Calculated properties

metacinnabar (HgS), +0.5% [001] uniaxial strain
functional: PBEsol+D3
energy relative to the unstrained cell: 0.011 meV/atom
uniaxial stress, positive in tension: 0.022 GPa

InGaY₂N₄ (R3m, No. 160), under uniaxial strain of +3.6% in the [11-20] direction, other dimensions fixed
functional: r²SCAN
energy relative to the unstrained cell: 11.80 meV/atom
uniaxial stress, positive in tension: 6.395 GPa